Computed values

Q: What does HISS give for InPt4Hf [P2_1/m]?
A: The density of states within about 0.4 eV of the Fermi energy is 0.230 states/eV per atom.